First-principles data

Formula & Case & Functional & Remark & Result \\
\hline
non-crystalline InGaZnO₄ formed by cooling at 270 kelvin per picosecond & O atom (bonded to 2 In and 1 Ga; 3.21 Å from the defect) at interstitial H (charge -1; as H on metal; nearest metals Ga at 1.7 Å, Zn at 1.8 Å, Zn at 2.6 Å, In at 3.0 Å and Ga at 3.1 Å) & LAK on r2SCAN geometries & such values missed their lab check; a learned potential made the glass; usually not the lowest form at this charge & ¹⁷O quadrupole coupling constant (C_Q) 4.80 MHz \\
amorphous 1:3:6 indium-gallium-zinc oxide & O atom (bonded to 2 Ga and 1 Zn; 3.30 Å from the defect) at interstitial H (charge +1; as a hydroxyl; nearest metals Ga at 2.4 Å, Zn at 2.4 Å, Zn at 2.6 Å, Ga at 3.2 Å and Zn at 3.4 Å) & LAK on r2SCAN geometries & such values missed their lab check; a learned potential made the glass & ¹⁷O quadrupole coupling constant (C_Q) 4.98 MHz \\
amorphous In-Ga-Zn oxide (In:Ga:Zn = 1:1:4) & O atom (bonded to 1 Ga and 2 Zn; 3.99 Å from the defect) at an O vacancy (charge 0; the missing O was bonded to 1 In and 3 Zn; nearest metals Zn at 1.5 Å, Zn at 1.7 Å, In at 1.9 Å, Zn at 2.5 Å and Zn at 3.6 Å) & LAK on r2SCAN geometries & such values missed their lab check; a learned potential made the glass & ¹⁷O quadrupole coupling constant (C_Q) 4.95 MHz \\
non-crystalline In-Ga oxide of metal composition In:Ga = 1:5 & O atom (bonded to 3 Ga; 2.52 Å from the defect) at an O vacancy holding two H (charge +2; as one H on metal and a hydroxyl; the missing O was bonded to 3 Ga; nearest metals Ga at 2.0 Å, Ga at 2.2 Å, Ga at 2.6 Å, Ga at 3.2 Å and Ga at 3.4 Å) & LAK on r2SCAN geometries & such values missed their lab check; a learned potential made the glass & ¹⁷O quadrupole coupling constant (C_Q) 5.39 MHz \\
amorphous 1:1:2 indium-gallium-zinc oxide & O atom (bonded to 2 Ga and 1 Zn; 2.49 Å from the defect) at an O vacancy holding one H (charge -1; as H on metal; the missing O was bonded to 2 Ga and 1 Zn; nearest metals In at 1.8 Å, Zn at 2.1 Å, Ga at 2.7 Å, In at 3.0 Å and Ga at 3.1 Å) & LAK on r2SCAN geometries & such values missed their lab check; a learned potential made the glass; it may ionize in a larger cell; metals trap two of the electrons, and in HSE06 such forms are almost never as stable as charge +1 & ¹⁷O quadrupole coupling constant (C_Q) 5.60 MHz \\
Ga₂O₃ in the amorphous state & O atom (bonded to 3 Ga at 1.82 to 2.01 Å) (the higher in coupling of 2 such), defect-free, quenched sample 4 & r2SCAN meta-GGA & such values missed their lab check; a learned potential made the glass & ¹⁷O quadrupole coupling constant (C_Q) 6.29 MHz; asymmetry parameter of the nuclear quadrupole interaction 0.44 \\
non-crystalline In-Zn oxide of metal composition In:Zn = 1:1 & O atom (bonded to 1 In and 3 Zn; 3.56 Å from the defect) at an O vacancy (charge +2; the missing O was bonded to 1 In and 3 Zn; nearest metals Zn at 2.3 Å, Zn at 2.3 Å, Zn at 2.5 Å, In at 2.5 Å and Zn at 3.0 Å) & r2SCAN meta-GGA & such values missed their lab check; a learned potential made the glass & ¹⁷O quadrupole coupling constant (C_Q) 2.20 MHz; asymmetry parameter of the nuclear quadrupole interaction 0.22 \\
amorphous In-Zn oxide (In:Zn = 1:3) & O atom (bonded to 3 In and 1 Zn; 2.54 Å from the defect) at interstitial H (charge -1; as H on metal; nearest metals Zn at 1.6 Å, Zn at 1.7 Å, In at 2.7 Å, Zn at 2.7 Å and In at 2.8 Å) & LAK on r2SCAN geometries & such values missed their lab check; a learned potential made the glass; usually not the lowest form at this charge & ¹⁷O quadrupole coupling constant (C_Q) -1.54 MHz \\